compound  space group  case  theory  ΔEf [eV]
Ti2CuAl  P3m1  neutral vacant Ti site (Vac_Ti) (site 2 of 4), 32-atom cell, from the pure elements  r2SCAN meta-GGA  1.6